With vdW-DF-C09, we obtain for a sheet of WMoSTe3 [Pmc21] (1 layer) (remark: doubtful) an electron affinity of 3.72 eV.

With GGA-PBE, we obtain for a Pb-on-Sr substitution (Pb_Sr) in Sr2HfRuO6 [I4/m] (substitution level 1/6) (remark: doubtful: it includes the strain energy of another functional's geometry) a substitution energy of 4.43 eV.

With GGA-PBEsol, we obtain for a Nb-on-Ta substitution (Nb_Ta) in a sheet of TaS2 (14.3% Nb substitution) a height between the outermost atoms of 3.152 Å, a mean distance from the doped site to its 6 nearest neighbours of 2.489 Å and a change in area per atom of 0.226 %.

With r²SCAN, we obtain for the (11-20) surface of Mg2SSe [R3m] (6.2 Å film) an electron affinity of 2.90 eV.

Calculations on a (11-20) film of ThHg2 (ca. 7 Å thick) with r2SCAN+SOC yield a computed band gap of 0.00 eV.

With BLYP, we obtain for SrLa2O4 [Cmcm] a formation energy of -3.50 eV/atom.

Calculations on CsPbBrCl2 [Pmn21] with LDA yield a volume of 31.6 Å³/atom.

Calculations on a sheet of In2SeS [R3m] (2L) with PBE0@PBE yield a computed band gap of 2.49 eV.

With optB88-vdW, we obtain for a neutral Sn vacancy (V_Sn) in TaSnSe4 [P-3m1] (supercell of 24 atoms) a density of states within about 0.4 eV of the Fermi level of 0.628 states/eV per atom.

Calculations on PtPdSi [P-62m] with GGA-PBEsol yield a volume of 14.2 Å³/atom.

With GGA-PBEsol, we obtain for the (010) surface of AuAlAsBr [Cc] (9.1 Å film) an ionization potential of 5.30 eV.

Calculations on a sheet of SnGeS2Se2 [Pm] (2L) with HSE06@PBE yield a computed band gap of 0.80 eV.